Simulation summary

formula, symmetry, case, functional, result
La-Sc-Al compound LaSc3Al8, P3m1, -, r2SCAN+D3(BJ)-ATM, density of states within about 0.4 eV of the Fermi energy 0.532 states/eV per atom
Y-Rh-Ga compound YRh2Ga2, P4/nmm, "(1 0 0) facet, 8.4-Å-thick slab", DFT (r2SCAN), surface energy per unit area 1.5 J/m²